{"compound": "Ba2OTe", "space_group": "P4/nmm, No. 129", "system": "p-type conduction", "method": "HSE06+SOC", "Seebeck coefficient at 900 K and a carrier concentration of 1e+18 cm⁻³ [μV/K]": 706, "Seebeck coefficient at 900 K and a carrier concentration of 1e+19 cm⁻³ [μV/K]": 508, "Seebeck coefficient at 900 K and a carrier concentration of 1e+20 cm⁻³ [μV/K]": 312, "Seebeck coefficient at 900 K and a carrier concentration of 1e+21 cm⁻³ [μV/K]": 135}
{"compound": "ScInF6", "space_group": "R-3, No. 148", "system": "n-type carriers", "method": "r2SCAN+SOC", "Seebeck coefficient at 900 K and a carrier concentration of 1e+18 cm⁻³ [μV/K]": -630, "Seebeck coefficient at 900 K and a carrier concentration of 1e+19 cm⁻³ [μV/K]": -433, "Seebeck coefficient at 900 K and a carrier concentration of 1e+20 cm⁻³ [μV/K]": -249, "Seebeck coefficient at 900 K and a carrier concentration of 1e+21 cm⁻³ [μV/K]": -129}
{"compound": "AsP3", "space_group": "Cm, No. 8", "system": "n-type carriers", "method": "HSE06+SOC", "Seebeck coefficient at 900 K and a carrier concentration of 1e+18 cm⁻³ [μV/K]": -204, "Seebeck coefficient at 900 K and a carrier concentration of 1e+19 cm⁻³ [μV/K]": -379, "Seebeck coefficient at 900 K and a carrier concentration of 1e+20 cm⁻³ [μV/K]": -272, "Seebeck coefficient at 900 K and a carrier concentration of 1e+21 cm⁻³ [μV/K]": -110}
{"compound": "AgTaF6", "space_group": "P-31c", "system": "electrons", "method": "HSE06+SOC", "remark": "The electrons are so heavy that they may hop rather than move in bands, which the calculation assumes", "Seebeck coefficient at 900 K and a carrier concentration of 1e+18 cm⁻³ [μV/K]": -832, "Seebeck coefficient at 900 K and a carrier concentration of 1e+19 cm⁻³ [μV/K]": -634, "Seebeck coefficient at 900 K and a carrier concentration of 1e+20 cm⁻³ [μV/K]": -435, "Seebeck coefficient at 900 K and a carrier concentration of 1e+21 cm⁻³ [μV/K]": -236}
{"compound": "HgZn2S3", "space_group": "Fdd2", "system": "holes", "method": "r2SCAN+SOC", "Seebeck coefficient at 900 K and a carrier concentration of 1e+18 cm⁻³ [μV/K]": 727, "Seebeck coefficient at 900 K and a carrier concentration of 1e+19 cm⁻³ [μV/K]": 529, "Seebeck coefficient at 900 K and a carrier concentration of 1e+20 cm⁻³ [μV/K]": 332, "Seebeck coefficient at 900 K and a carrier concentration of 1e+21 cm⁻³ [μV/K]": 148}
{"compound": "YbI2", "space_group": "P-3m1", "system": "electrons", "method": "r2SCAN+SOC", "remark": "The undoped crystal's own electrons and holes change the coefficient by 10 μV/K or more up to 10¹⁸ per cm³ at 300 K, up to 10²⁰ at 600 K and up to 10²⁰ at 900 K, and the second set's often at heavier doping and lower temperature too. Those values hang on the gap, and on giving electrons and holes the same relaxation time. r2SCAN usually makes a gap too narrow. HSE06 gives these bands a gap of 2.43 eV", "Seebeck coefficient at 900 K and a carrier concentration of 1e+18 cm⁻³ [μV/K]": -243, "Seebeck coefficient at 900 K and a carrier concentration of 1e+19 cm⁻³ [μV/K]": -242, "Seebeck coefficient at 900 K and a carrier concentration of 1e+20 cm⁻³ [μV/K]": -229, "Seebeck coefficient at 900 K and a carrier concentration of 1e+21 cm⁻³ [μV/K]": -136}
{"compound": "MgSnF6", "space_group": "R-3, No. 148", "system": "n-type carriers", "method": "HSE06+SOC", "Seebeck coefficient at 900 K and a carrier concentration of 1e+18 cm⁻³ [μV/K]": -582, "Seebeck coefficient at 900 K and a carrier concentration of 1e+19 cm⁻³ [μV/K]": -384, "Seebeck coefficient at 900 K and a carrier concentration of 1e+20 cm⁻³ [μV/K]": -196, "Seebeck coefficient at 900 K and a carrier concentration of 1e+21 cm⁻³ [μV/K]": -60}
{"compound": "BaSrGaGeN", "space_group": "P21/m, No. 11", "system": "n-type carriers", "method": "HSE06+SOC", "Seebeck coefficient at 900 K and a carrier concentration of 1e+18 cm⁻³ [μV/K]": 102, "Seebeck coefficient at 900 K and a carrier concentration of 1e+19 cm⁻³ [μV/K]": -33, "Seebeck coefficient at 900 K and a carrier concentration of 1e+20 cm⁻³ [μV/K]": -221, "Seebeck coefficient at 900 K and a carrier concentration of 1e+21 cm⁻³ [μV/K]": -79}
{"compound": "RbKS", "space_group": "Pnma, No. 62", "system": "n-type carriers", "method": "HSE06+SOC", "Seebeck coefficient at 900 K and a carrier concentration of 1e+18 cm⁻³ [μV/K]": -489, "Seebeck coefficient at 900 K and a carrier concentration of 1e+19 cm⁻³ [μV/K]": -294, "Seebeck coefficient at 900 K and a carrier concentration of 1e+20 cm⁻³ [μV/K]": -122}
{"compound": "Zr2Pd2AlBi", "space_group": "I-42d, No. 122", "system": "n-type carriers", "method": "r2SCAN+SOC", "remark": "The undoped crystal's own electrons and holes change the coefficient by 10 μV/K or more up to 10¹⁸ per cm³ at 600 K and up to 10¹⁹ at 900 K, and the second set's often at heavier doping and lower temperature too. Those values hang on the gap, and on giving electrons and holes the same relaxation time. HSE06 gives these bands a gap of 0.68 eV", "Seebeck coefficient at 900 K and a carrier concentration of 1e+18 cm⁻³ [μV/K]": -221, "Seebeck coefficient at 900 K and a carrier concentration of 1e+19 cm⁻³ [μV/K]": -315, "Seebeck coefficient at 900 K and a carrier concentration of 1e+20 cm⁻³ [μV/K]": -299, "Seebeck coefficient at 900 K and a carrier concentration of 1e+21 cm⁻³ [μV/K]": -132}
{"compound": "CdAlSbS", "space_group": "R3m, No. 160", "system": "n-type carriers", "method": "r2SCAN+SOC", "remark": "The undoped crystal's own electrons and holes change the coefficient by 10 μV/K or more up to 10¹⁸ per cm³ at 900 K, and the second set's often at heavier doping and lower temperature too. Those values hang on the gap, and on giving electrons and holes the same relaxation time. r2SCAN usually makes a gap too narrow. HSE06 gives these bands a gap of 0.83 eV", "Seebeck coefficient at 900 K and a carrier concentration of 1e+18 cm⁻³ [μV/K]": -227, "Seebeck coefficient at 900 K and a carrier concentration of 1e+19 cm⁻³ [μV/K]": -230, "Seebeck coefficient at 900 K and a carrier concentration of 1e+20 cm⁻³ [μV/K]": -89}
{"compound": "SrBeF4", "space_group": "P21/c, No. 14", "system": "n-type carriers", "method": "r2SCAN+SOC", "Seebeck coefficient at 900 K and a carrier concentration of 1e+18 cm⁻³ [μV/K]": -559, "Seebeck coefficient at 900 K and a carrier concentration of 1e+19 cm⁻³ [μV/K]": -362, "Seebeck coefficient at 900 K and a carrier concentration of 1e+20 cm⁻³ [μV/K]": -176}
{"compound": "LiMnO4·3H2O", "space_group": "P63mc, No. 186", "system": "n-type carriers", "method": "HSE06+SOC", "remark": "The electrons are so heavy that they may hop rather than move in bands, which the calculation assumes", "Seebeck coefficient at 900 K and a carrier concentration of 1e+18 cm⁻³ [μV/K]": -903, "Seebeck coefficient at 900 K and a carrier concentration of 1e+19 cm⁻³ [μV/K]": -704, "Seebeck coefficient at 900 K and a carrier concentration of 1e+20 cm⁻³ [μV/K]": -506, "Seebeck coefficient at 900 K and a carrier concentration of 1e+21 cm⁻³ [μV/K]": -305}
{"compound": "Ba2CaWO6", "space_group": "C2/m, No. 12", "system": "p-type conduction", "method": "r2SCAN+SOC", "Seebeck coefficient at 900 K and a carrier concentration of 1e+18 cm⁻³ [μV/K]": 876, "Seebeck coefficient at 900 K and a carrier concentration of 1e+19 cm⁻³ [μV/K]": 678, "Seebeck coefficient at 900 K and a carrier concentration of 1e+20 cm⁻³ [μV/K]": 480, "Seebeck coefficient at 900 K and a carrier concentration of 1e+21 cm⁻³ [μV/K]": 281}
{"compound": "VRuAs", "space_group": "F-43m", "system": "electrons", "method": "r2SCAN+SOC", "remark": "The undoped crystal's own electrons and holes change the coefficient by 10 μV/K or more up to 10¹⁹ per cm³ at 600 K and up to 10²⁰ at 900 K, and the second set's often at heavier doping and lower temperature too. Those values hang on the gap, and on giving electrons and holes the same relaxation time. r2SCAN usually makes a gap too narrow. HSE06 gives these bands a gap of 1.08 eV", "Seebeck coefficient at 900 K and a carrier concentration of 1e+18 cm⁻³ [μV/K]": -39, "Seebeck coefficient at 900 K and a carrier concentration of 1e+19 cm⁻³ [μV/K]": -104, "Seebeck coefficient at 900 K and a carrier concentration of 1e+20 cm⁻³ [μV/K]": -296, "Seebeck coefficient at 900 K and a carrier concentration of 1e+21 cm⁻³ [μV/K]": -193}
{"compound": "CaAl2Si2O8", "space_group": "P21, No. 4", "system": "p-type conduction", "method": "r2SCAN+SOC", "remark": "The holes are so heavy that they may hop rather than move in bands, which the calculation assumes", "Seebeck coefficient at 900 K and a carrier concentration of 1e+18 cm⁻³ [μV/K]": 806, "Seebeck coefficient at 900 K and a carrier concentration of 1e+19 cm⁻³ [μV/K]": 608, "Seebeck coefficient at 900 K and a carrier concentration of 1e+20 cm⁻³ [μV/K]": 410, "Seebeck coefficient at 900 K and a carrier concentration of 1e+21 cm⁻³ [μV/K]": 214}